| formula | system | functional | remark | lower bound on log10 of the ratio of uptake rates, Ru(0001) to SiOCH, at 150 °C | orders of magnitude by which uptake on Ru(0001) is faster than on SiOCH at 150 °C, upper limit |
|---|---|---|---|---|---|
| pristine Ru(0001) against a methylated amorphous SiO2 model of SiOCH bearing 2.8 Si-CH3 and 1.4 OH groups per nm² | initial uptake of bis(ethylcyclopentadienyl)ruthenium after the inhibitor butanal (100 Pa; a layer with a one-molecule gap in each cell wherever it stays), at 10 Pa precursor | transition-state theory on optB88-vdW//r2SCAN+rVV10 (no better than guessing on published processes) | r2SCAN+rVV10 missed its lab check on sticking probabilities; first steps on ideal surfaces, not a film's selectivity; one patch of a glass that a learned potential made; the limits are for a further step that takes 1 s or no time; the slab may have a lower form; this approach missed its lab check on selectivity; uptake on Ru(0001) may be too high; uptake on SiOCH may be too high | 14.4 | 18.1 |